First-principles data

We ran harmonic transition-state theory on RPBE//rev-vdW-DF2 on the surface dissociation step CH<sub>2</sub>NH<sub>2</sub>* + * → CH<sub>2</sub>NH* + H* on Al/Ni-terminated NiAl(110) and found that its log10 of the forward rate coefficient in s⁻¹ at 200 °C is 3.0, its log10 of the forward rate coefficient in s⁻¹ at 300 °C is 4.8, its log10 of the forward rate coefficient in s⁻¹ at 400 °C is 6.0 and its log10 of the reverse rate constant in s⁻¹ at 300 °C, per site at unit coverages is 5.9.
We ran harmonic transition-state theory on rev-vdW-DF2 on the conversion of CH* + O* to OH* + C* on the Mo(110) slab (remark: this method missed its lab check on barriers) and found that its log₁₀(k<sub>1</sub>/s⁻¹), forward step, per site with θ = 1 for each adsorbed reactant, T = 200 °C is -7.7, its log₁₀(k<sub>1</sub>/s⁻¹), forward step, per site with θ = 1 for each adsorbed reactant, T = 300 °C is -4.0, its log₁₀(k<sub>1</sub>/s⁻¹), forward step, per site with θ = 1 for each adsorbed reactant, T = 400 °C is -1.5 and its log10 of the reverse rate constant in s⁻¹ at 300 °C, per site at unit coverages is 5.9.
We ran harmonic transition-state theory on rev-vdW-DF2 on bond scission in adsorbed SiCl<sub>3</sub>OC(CH<sub>3</sub>)(CHC(CH<sub>3</sub>)(O)) yielding the adsorbates SiCl<sub>2</sub>OC(CH<sub>3</sub>)(CHC(CH<sub>3</sub>)(O)) and Cl on the Si-terminated (011) facet of IrSi (cell edges b < a < c) (remark: this method missed its lab check on barriers; a lower, chelated state may have been missed) and found that its log10 of the forward rate coefficient in s⁻¹ at 200 °C is 4.2, its log10 of the forward rate coefficient in s⁻¹ at 300 °C is 5.6 and its log10 of the forward rate coefficient in s⁻¹ at 400 °C is 6.6.
We ran harmonic transition-state theory on RPBE//rev-vdW-DF2 on the reaction chain-C6* → CCCCC* + C* on Si-terminated tetragonal MoSi2(112) (chain-C6: a chain of bare carbon atoms) (remark: the surface itself rearranges; only an estimate, as no saddle converged) and found that its log10 of the forward rate coefficient in s⁻¹ at 200 °C is -6.4, its log10 of the forward rate coefficient in s⁻¹ at 300 °C is -2.9, its log10 of the forward rate coefficient in s⁻¹ at 400 °C is -0.4 and its log10 of the reverse rate constant in s⁻¹ at 300 °C, per site at unit coverages is 3.8.
When SiFI2* → SiI2* + F* on Co/Si-terminated CoSi(100) is calculated with harmonic transition-state theory on r2SCAN+rVV10//rev-vdW-DF2 (remark: the same calculation in rev-vdW-DF2 missed its lab check on barriers; the slab's lower magnetic state isn't used), the log10 of the forward rate coefficient in s⁻¹ at 200 °C is -5.2, the log10 of the forward rate coefficient in s⁻¹ at 300 °C is -2.0, the log10 of the forward rate coefficient in s⁻¹ at 400 °C is 0.2 and the log10 of the reverse rate constant in s⁻¹ at 300 °C, per site at unit coverages is -1.4.
When the fragmentation of surface-bound SiH<sub>3</sub>SiH<sub>2</sub>SiH<sub>2</sub> into SiH<sub>2</sub>SiH<sub>2</sub> and SiH<sub>3</sub> adsorbates on ZrSi<sub>2</sub>(021) (Si as the terminating layer, unit cell edges c < a < b) is calculated with harmonic transition-state theory on r2SCAN+rVV10//rev-vdW-DF2 (remark: the same calculation in rev-vdW-DF2 missed its lab check on barriers), the log10 of the forward rate coefficient in s⁻¹ at 200 °C is 7.6, the log10 of the forward rate coefficient in s⁻¹ at 300 °C is 8.5, the log10 of the forward rate coefficient in s⁻¹ at 400 °C is 9.1 and the log10 of the reverse rate constant in s⁻¹ at 300 °C, per site at unit coverages is -6.6.
When the reaction TaCp(CO)2* → TaCp(CO)* + CO* on Al-terminated Al3Ta(110) is calculated with harmonic transition-state theory on rev-vdW-DF2 (remark: this method missed its lab check on barriers), the log10 of the forward rate coefficient in s⁻¹ at 200 °C is 7.1, the log10 of the forward rate coefficient in s⁻¹ at 300 °C is 8.1, the log10 of the forward rate coefficient in s⁻¹ at 400 °C is 8.9 and the log10 of the reverse rate constant in s⁻¹ at 300 °C, per site at unit coverages is 9.0.
We ran harmonic transition-state theory on r2SCAN+rVV10//rev-vdW-DF2 on the H-transfer step from adsorbed N(CH<sub>3</sub>)<sub>3</sub> to the Ru(0001) surface, N(CH<sub>3</sub>)<sub>3</sub>* → CH<sub>3</sub>N(CH<sub>2</sub>)CH<sub>3</sub>* + H* (remark: the same calculation in rev-vdW-DF2 missed its lab check on barriers) and found that its log10 of the forward rate coefficient in s⁻¹ at 200 °C is 7.2, its log10 of the forward rate coefficient in s⁻¹ at 300 °C is 8.2, its log10 of the forward rate coefficient in s⁻¹ at 400 °C is 8.9, its log10 of the reverse rate constant in s⁻¹ at 300 °C, per site at unit coverages is 3.2 and its log10 γ at 300 °C, γ = reaction probability per gas-surface collision is 0.0.
When the transformation of surface-bound Cp into surface-bound CHCHCHCHCH on Ni(111) is calculated with harmonic transition-state theory on r2SCAN+rVV10//rev-vdW-DF2 (remark: the same calculation in rev-vdW-DF2 missed its lab check on barriers), the log10 of the forward rate coefficient in s⁻¹ at 200 °C is 3.6, the log10 of the forward rate coefficient in s⁻¹ at 300 °C is 5.1, the log10 of the forward rate coefficient in s⁻¹ at 400 °C is 6.3 and the decadic logarithm of the backward rate coefficient in s⁻¹ at 300 °C is 9.0.
When NH<sub>2</sub>_ads + O_ads → NH_ads + OH_ads over PtSi(011) with Si termination (cell axes b < a < c) is calculated with harmonic transition-state theory on r2SCAN+rVV10//rev-vdW-DF2 (remark: the same calculation in rev-vdW-DF2 missed its lab check on barriers; the surface itself rearranges), the log₁₀(k<sub>1</sub>/s⁻¹), forward step, per site with θ = 1 for each adsorbed reactant, T = 200 °C is 8.4, the log₁₀(k<sub>1</sub>/s⁻¹), forward step, per site with θ = 1 for each adsorbed reactant, T = 300 °C is 9.1, the log₁₀(k<sub>1</sub>/s⁻¹), forward step, per site with θ = 1 for each adsorbed reactant, T = 400 °C is 9.6 and the log10 of the reverse rate constant in s⁻¹ at 300 °C, per site at unit coverages is 12.0.
We ran harmonic transition-state theory on optB88-vdW//rev-vdW-DF2 on the reaction AlI2* → AlI* + I* on Al-terminated γ-TiAl(110) (remark: the same calculation in rev-vdW-DF2 missed its lab check on barriers) and found that its log10 of the forward rate coefficient in s⁻¹ at 200 °C is 10.1, its log10 of the forward rate coefficient in s⁻¹ at 300 °C is 10.5, its log10 of the forward rate coefficient in s⁻¹ at 400 °C is 10.8 and its log10 of the reverse rate constant in s⁻¹ at 300 °C, per site at unit coverages is 11.8.
When the reaction Al(CH3)3* → Al(CH3)2* + CH3* on Al-terminated θ-CuAl2(001) precovered with 15.7 Al per nm² (supercell area of 1.46 nm²) is calculated with harmonic transition-state theory on rev-vdW-DF2 (remark: this method missed its lab check on clean surfaces' barriers; the surface itself rearranges; an adsorbed state may be short-lived), the log10 of the forward rate coefficient in s⁻¹ at 200 °C is 12.9, the log10 of the forward rate coefficient in s⁻¹ at 300 °C is 12.9 and the log10 of the forward rate coefficient in s⁻¹ at 400 °C is 12.9.
When AlCl4* → AlCl3* + Cl* on Al/Ir-terminated IrAl(110) is calculated with harmonic transition-state theory on r2SCAN+rVV10//rev-vdW-DF2 (remark: the same calculation in rev-vdW-DF2 missed its lab check on barriers; an earlier saddle may be higher), the log10 of the forward rate coefficient in s⁻¹ at 200 °C is 10.2, the log10 of the forward rate coefficient in s⁻¹ at 300 °C is 10.6, the log10 of the forward rate coefficient in s⁻¹ at 400 °C is 10.9 and the log10 of the reverse rate constant in s⁻¹ at 300 °C, per site at unit coverages is 5.6.
We ran harmonic transition-state theory on RPBE//rev-vdW-DF2 on the surface dissociation step TiHCl* + * → TiH* + Cl* on N/Ti-terminated TiN(100) and found that its log10 of the forward rate coefficient in s⁻¹ at 200 °C is -3.7, its log10 of the forward rate coefficient in s⁻¹ at 300 °C is -0.9, its log10 of the forward rate coefficient in s⁻¹ at 400 °C is 1.2 and its log10 of the reverse rate constant in s⁻¹ at 300 °C, per site at unit coverages is 11.2.
We ran harmonic transition-state theory on r2SCAN+rVV10//rev-vdW-DF2 on the H-transfer step from adsorbed CHCHC to the Rh(211) surface, CHCHC* → CCHC* + H* (remark: the same calculation in rev-vdW-DF2 missed its lab check on barriers; the slab's lower magnetic state isn't used) and found that its log10 of the forward rate coefficient in s⁻¹ at 200 °C is 4.5, its log10 of the forward rate coefficient in s⁻¹ at 300 °C is 6.1, its log10 of the forward rate coefficient in s⁻¹ at 400 °C is 7.2 and its log10 of the reverse rate constant in s⁻¹ at 300 °C, per site at unit coverages is 7.3.
We ran harmonic transition-state theory on rev-vdW-DF2 on the carbon-depositing step CCCC* → CCC* + C* on aluminum-terminated Al<sub>3</sub>Ti(110) (remark: this method missed its lab check on barriers; the surface itself rearranges) and found that its log10 of the forward rate coefficient in s⁻¹ at 200 °C is 6.8, its log10 of the forward rate coefficient in s⁻¹ at 300 °C is 7.9, its log10 of the forward rate coefficient in s⁻¹ at 400 °C is 8.7 and its log10 of the reverse rate constant in s⁻¹ at 300 °C, per site at unit coverages is 2.4.
We ran harmonic transition-state theory on rev-vdW-DF2 on the fragmentation of adsorbed AlH(CH<sub>3</sub>) into AlH and CH<sub>3</sub> adspecies on Al-terminated RuAl(100) (remark: this method missed its lab check on barriers) and found that its log10 of the forward rate coefficient in s⁻¹ at 200 °C is 8.2, its log10 of the forward rate coefficient in s⁻¹ at 300 °C is 9.0, its log10 of the forward rate coefficient in s⁻¹ at 400 °C is 9.5 and its log10 of the reverse rate constant in s⁻¹ at 300 °C, per site at unit coverages is 9.5.
When the reaction Mo(NH2)Br3* → Mo(HBr)(NH)Br2* on Mo/N-terminated β-Mo2N(001) is calculated with harmonic transition-state theory on RPBE//rev-vdW-DF2, the log10 of the forward rate coefficient in s⁻¹ at 200 °C is -12.4, the log10 of the forward rate coefficient in s⁻¹ at 300 °C is -7.8, the log10 of the forward rate coefficient in s⁻¹ at 400 °C is -4.5 and the decadic logarithm of the backward rate coefficient in s⁻¹ at 300 °C is 9.9.
We ran harmonic transition-state theory on r2SCAN+rVV10//rev-vdW-DF2 on SiBrN(CH<sub>3</sub>)<sub>2</sub>* dissociation to SiN(CH<sub>3</sub>)<sub>2</sub>* + Br* over Si-terminated TiSi(210) (lattice constants b < c < a) (remark: the same calculation in rev-vdW-DF2 missed its lab check on barriers) and found that its log10 of the forward rate coefficient in s⁻¹ at 200 °C is 11.7, its log10 of the forward rate coefficient in s⁻¹ at 300 °C is 11.9, its log10 of the forward rate coefficient in s⁻¹ at 400 °C is 12.0 and its log10 of the reverse rate constant in s⁻¹ at 300 °C, per site at unit coverages is 11.5.
We ran harmonic transition-state theory on rev-vdW-DF2 on the H-transfer step from adsorbed CH<sub>3</sub>CH<sub>2</sub>C to the Ir(111) surface, CH<sub>3</sub>CH<sub>2</sub>C* → CH<sub>3</sub>CHC* + H* (remark: this method missed its lab check on barriers) and found that its log10 of the forward rate coefficient in s⁻¹ at 200 °C is 5.6, its log10 of the forward rate coefficient in s⁻¹ at 300 °C is 6.9, its log10 of the forward rate coefficient in s⁻¹ at 400 °C is 7.8 and its log10 of the reverse rate constant in s⁻¹ at 300 °C, per site at unit coverages is 6.7.
We ran harmonic transition-state theory on r2SCAN+rVV10//rev-vdW-DF2 on the surface dissociation step CH<sub>3</sub>CCHCCH<sub>2</sub>* + * → CH<sub>2</sub>CCHCCH<sub>2</sub>* + H* on Al/Rh-terminated RhAl(110) (remark: the same calculation in rev-vdW-DF2 missed its lab check on barriers) and found that its log10 of the forward rate coefficient in s⁻¹ at 200 °C is 9.4, its log10 of the forward rate coefficient in s⁻¹ at 300 °C is 10.0, its log10 of the forward rate coefficient in s⁻¹ at 400 °C is 10.5 and its log10 of the reverse rate constant in s⁻¹ at 300 °C, per site at unit coverages is 8.4.
We ran harmonic transition-state theory on RPBE//rev-vdW-DF2 on the dissociation of Al(Me-amd)Cl* into AlCl* and Me-amd* on Al/Co-terminated CoAl(110) (Me-amd: N,N'-dimethylacetamidinate) and found that its log10 of the forward rate coefficient in s⁻¹ at 200 °C is 2.8, its log10 of the forward rate coefficient in s⁻¹ at 300 °C is 4.1, its log10 of the forward rate coefficient in s⁻¹ at 400 °C is 5.0 and its log10 of the reverse rate constant in s⁻¹ at 300 °C, per site at unit coverages is 8.3.
When the reaction NH2* → NH* + H* on N-terminated ε-TaN(10-11) is calculated with harmonic transition-state theory on RPBE//rev-vdW-DF2, the log10 of the forward rate coefficient in s⁻¹ at 200 °C is 3.2, the log10 of the forward rate coefficient in s⁻¹ at 300 °C is 4.9, the log10 of the forward rate coefficient in s⁻¹ at 400 °C is 6.2 and the log10 of the reverse rate constant in s⁻¹ at 300 °C, per site at unit coverages is -1.1.
When the reaction SiFI* → SiI* + F* on Ru/Si-terminated CsCl-type RuSi(110) is calculated with harmonic transition-state theory on r2SCAN+rVV10//rev-vdW-DF2 (remark: the same calculation in rev-vdW-DF2 missed its lab check on barriers), the log10 of the forward rate coefficient in s⁻¹ at 200 °C is 3.8, the log10 of the forward rate coefficient in s⁻¹ at 300 °C is 5.3, the log10 of the forward rate coefficient in s⁻¹ at 400 °C is 6.4 and the log10 of the reverse rate constant in s⁻¹ at 300 °C, per site at unit coverages is 11.4.
When the reaction SiBrI* → SiI* + Br* on Si-terminated TaSi2(10-12) is calculated with harmonic transition-state theory on optB88-vdW//rev-vdW-DF2 (remark: the same calculation in rev-vdW-DF2 missed its lab check on barriers), the log10 of the forward rate coefficient in s⁻¹ at 200 °C is 10.7, the log10 of the forward rate coefficient in s⁻¹ at 300 °C is 11.0, the log10 of the forward rate coefficient in s⁻¹ at 400 °C is 11.3 and the log10 of the reverse rate constant in s⁻¹ at 300 °C, per site at unit coverages is 4.7.
When the reaction SiFN(CH3)2* → N(CH3)2* + SiF* on Ni-terminated δ-Ni2Si(100) (axes b < a < c) is calculated with harmonic transition-state theory on RPBE//rev-vdW-DF2, the log10 of the forward rate coefficient in s⁻¹ at 200 °C is 0.2, the log10 of the forward rate coefficient in s⁻¹ at 300 °C is 2.4, the log10 of the forward rate coefficient in s⁻¹ at 400 °C is 4.1 and the log10 of the reverse rate constant in s⁻¹ at 300 °C, per site at unit coverages is 5.6.
We ran harmonic transition-state theory on rev-vdW-DF2 on SiH<sub>4</sub>(a) + F(a) → SiH<sub>3</sub>(a) + HF(a) on tetragonal WSi<sub>2</sub>(112) (Si-terminated) (remark: this method missed its lab check on barriers) and found that its log₁₀(k<sub>1</sub>/s⁻¹), forward step, per site with θ = 1 for each adsorbed reactant, T = 200 °C is -8.6, its log₁₀(k<sub>1</sub>/s⁻¹), forward step, per site with θ = 1 for each adsorbed reactant, T = 300 °C is -5.1, its log₁₀(k<sub>1</sub>/s⁻¹), forward step, per site with θ = 1 for each adsorbed reactant, T = 400 °C is -2.6 and its log10 of the reverse rate constant in s⁻¹ at 300 °C, per site at unit coverages is 3.1.
When the reaction Me-amd* → CH3NC(CH3)NCH2* + H* on Ni/Si-terminated NiSi(111) (Me-amd: N,N'-dimethylacetamidinate) is calculated with harmonic transition-state theory on RPBE//rev-vdW-DF2, the log10 of the forward rate coefficient in s⁻¹ at 200 °C is -2.1, the log10 of the forward rate coefficient in s⁻¹ at 300 °C is 0.5, the log10 of the forward rate coefficient in s⁻¹ at 400 °C is 2.3 and the log10 of the reverse rate constant in s⁻¹ at 300 °C, per site at unit coverages is -0.4.